We ran r2SCAN meta-GGA on orthorhombic CrHoO₃ (remark: 4f moments left out) and found that its total magnetic moment per atom is 0.0 μB/atom.

We ran r2SCAN meta-GGA on the (100) surface of ZrPdSn (space group F-43m) and found that its specific surface energy is 1.7 J m⁻².

We ran r2SCAN meta-GGA on Nb5Ge4 (space group Pnma) and found that its V/N is 17 Å^3/atom.

We ran HSE06 hybrid DFT on CuBa₂SeO₆ (space group I4/mmm, no. 139) and found that its largest atomic magnetic moment is 0.75 μB, its magnetization is 0.00 T and its energy gain of the FM state over the most stable alternative spin configuration is -23 meV per magnetic atom.